[DFT-r2SCAN] lanthanum palladium copper antimonide (La2Pd4CuSb3) [P-4m2, no. 115]: interband ε2 (0.5 eV) = 61, interband ε2 (0.75 eV) = 40, interband ε2 (1 eV) = 20, interband ε2 (1.25 eV) = 19, interband ε2 (1.5 eV) = 16, interband ε2 (2 eV) = 13
[DFT-r2SCAN] body-centered cubic Hg: interband ε2 (0.5 eV) = 0.00, interband ε2 (0.75 eV) = 0.00, interband ε2 (1 eV) = 0.00, interband ε2 (1.25 eV) = 0.11, interband ε2 (1.5 eV) = 9.7, interband ε2 (2 eV) = 28
[DFT-r2SCAN] YbIrGe3 [I4mm]: interband ε2 (0.5 eV) = 70, interband ε2 (0.75 eV) = 51, interband ε2 (1 eV) = 36, interband ε2 (1.25 eV) = 31, interband ε2 (1.5 eV) = 30, interband ε2 (2 eV) = 20
[DFT-r2SCAN] FeCeSiN [P4/nmm, no. 129]: interband ε2 (0.5 eV) = 29, interband ε2 (0.75 eV) = 19, interband ε2 (1 eV) = 15, interband ε2 (1.25 eV) = 14, interband ε2 (1.5 eV) = 15, interband ε2 (2 eV) = 16
[DFT-r2SCAN] MgTiPdPt intermetallic [F-43m, no. 216]: interband ε2 (0.5 eV) = 130, interband ε2 (0.75 eV) = 55, interband ε2 (1 eV) = 23, interband ε2 (1.25 eV) = 18, interband ε2 (1.5 eV) = 17, interband ε2 (2 eV) = 12
[DFT-r2SCAN] Ti2PtCu intermetallic [P4/mmm, no. 123]: interband ε2 (3 eV) = 13, interband ε2 (5 eV) = 10
[DFT-r2SCAN] Ag3Zn3Ga2 intermetallic [C2/m, no. 12]: interband ε2 (3 eV) = 11, interband ε2 (5 eV) = 3.0
[r2SCAN+rVV10] La3PSe2 [Immm]: interband ε2 (0.5 eV) = 18, interband ε2 (0.75 eV) = 4.8, interband ε2 (1 eV) = 1.7, interband ε2 (1.25 eV) = 0.99, interband ε2 (1.5 eV) = 0.77, interband ε2 (2 eV) = 1.2